Computed values

Formula; Symmetry; System; Theory; Compression modulus [GPa]; expt.
ZrGeO4; P2/c; -; PBE; 164; ZrGeO4 (I41/a): bulk modulus 238 GPa
GaAl5N6; P31m; -; r2SCAN; 209; -
Mg4SnSiO8; C2/m; -; PBE; 144; -
TaLuO4; I-4m2; on the lattice of ScTaO4; MACE-MPA-0 (machine-learned potential); 220; -
NiPd2PtSi4; Pm; -; PET-OMat-S (machine-learned potential); 155; -
AlNi2W; Fm-3m; on the lattice of TiNi2Al; PBEsol; 242; -
CdSc; Pm-3m; on the lattice of ScAg; PBEsol; 112; -
Al2Co; P-3m1; spins ferromagnetic; LDA; 128; -